Computed values

| Formula | Symmetry | Method | Result |
|---|---|---|---|
| hcp Al | P63/mmc | r²SCAN | single-crystal elastic constant C11 144 GPa; single-crystal elastic constant C12 69.0 GPa; single-crystal elastic constant C13 58.5 GPa; single-crystal elastic constant C33 141 GPa; single-crystal elastic constant C44 18.2 GPa |
| BaMgMnS$_{3}$ | Cmcm | r²SCAN | single-crystal elastic constant C11 96.9 GPa; single-crystal elastic constant C12 33.7 GPa; single-crystal elastic constant C13 34.8 GPa; single-crystal elastic constant C22 89.3 GPa; single-crystal elastic constant C23 24.1 GPa; single-crystal elastic constant C33 84.1 GPa |
| NbAl$_{10}$ | Fd$\bar{3}$m | r²SCAN | single-crystal elastic constant C11 121 GPa; single-crystal elastic constant C12 79.6 GPa; single-crystal elastic constant C44 70.5 GPa |
| AgZn2WO6 | P1 | r²SCAN | single-crystal elastic constant C24 -19.4 GPa; single-crystal elastic constant C25 -37.0 GPa; single-crystal elastic constant C26 -13.0 GPa; single-crystal elastic constant C34 -4.5 GPa; single-crystal elastic constant C35 -26.5 GPa; single-crystal elastic constant C36 -6.5 GPa |
| La$_{3}$Au$_{2}$Zn$_{4}$ | C2/m | r²SCAN | single-crystal elastic constant C44 21.5 GPa; single-crystal elastic constant C55 23.3 GPa; single-crystal elastic constant C66 19.7 GPa; single-crystal elastic constant C15 -14.6 GPa; single-crystal elastic constant C25 -6.9 GPa; single-crystal elastic constant C35 -14.4 GPa |
| Sb$_{2}$S | P$\bar{3}$m1 | r2SCAN+rVV10 | single-crystal elastic constant C11 95.9 GPa; single-crystal elastic constant C12 35.5 GPa; single-crystal elastic constant C13 25.4 GPa; single-crystal elastic constant C33 28.9 GPa; single-crystal elastic constant C44 26.6 GPa; single-crystal elastic constant C14 -13.9 GPa |
| BiO$_{2}$ | I4$_{1}$/amd | r²SCAN | single-crystal elastic constant C11 200 GPa; single-crystal elastic constant C12 58.4 GPa; single-crystal elastic constant C13 91.5 GPa; single-crystal elastic constant C33 154 GPa; single-crystal elastic constant C44 5.0 GPa; single-crystal elastic constant C66 17.1 GPa |
| Mg5AuGa2 | Pbam | r²SCAN | single-crystal elastic constant C11 86.9 GPa; single-crystal elastic constant C12 35.6 GPa; single-crystal elastic constant C13 29.8 GPa; single-crystal elastic constant C22 81.6 GPa; single-crystal elastic constant C23 45.3 GPa; single-crystal elastic constant C33 103 GPa |
| KO$_{2}$ | P2$_{1}$/c | r²SCAN | single-crystal elastic constant C44 8.1 GPa; single-crystal elastic constant C55 26.5 GPa; single-crystal elastic constant C66 7.7 GPa; single-crystal elastic constant C15 -7.3 GPa; single-crystal elastic constant C25 3.3 GPa; single-crystal elastic constant C35 1.4 GPa |
| C$_{11}$H$_{10}$N$_{2}$O$_{4}$ | P$\bar{1}$ | r2SCAN+rVV10 | single-crystal elastic constant C24 3.9 GPa; single-crystal elastic constant C25 -1.4 GPa; single-crystal elastic constant C26 -11.2 GPa; single-crystal elastic constant C34 2.0 GPa; single-crystal elastic constant C35 2.5 GPa; single-crystal elastic constant C36 2.6 GPa |
| Ag$_{2}$AsSe$_{5}$ | P1 | r2SCAN+rVV10 | single-crystal elastic constant C45 -1.1 GPa; single-crystal elastic constant C46 -2.6 GPa; single-crystal elastic constant C56 0.6 GPa |
| Ag$_{3}$SiF$_{7}$ | Cm | r²SCAN | single-crystal elastic constant C11 43.6 GPa; single-crystal elastic constant C12 30.5 GPa; single-crystal elastic constant C13 47.8 GPa; single-crystal elastic constant C22 64.0 GPa; single-crystal elastic constant C23 50.8 GPa; single-crystal elastic constant C33 77.5 GPa |
| C6H16F2N2O6SU | P-1 | r2SCAN+rVV10 | single-crystal elastic constant C45 0.9 GPa; single-crystal elastic constant C46 -2.3 GPa; single-crystal elastic constant C56 -2.0 GPa |
| CoFe$_{3}$V$_{2}$(PO$_{4}$)$_{6}$ | P1 | r2SCAN+U | single-crystal elastic constant C45 -2.5 GPa; single-crystal elastic constant C46 -2.5 GPa; single-crystal elastic constant C56 12.6 GPa |
| Pt(SO4)2 | C2/m | r2SCAN+rVV10 | single-crystal elastic constant C46 -3.2 GPa |
| YBiTe$_{3}$ | P2$_{1}$/m | r2SCAN+rVV10 | single-crystal elastic constant C11 44.2 GPa; single-crystal elastic constant C12 16.1 GPa; single-crystal elastic constant C13 17.4 GPa; single-crystal elastic constant C22 61.9 GPa; single-crystal elastic constant C23 18.0 GPa; single-crystal elastic constant C33 46.6 GPa |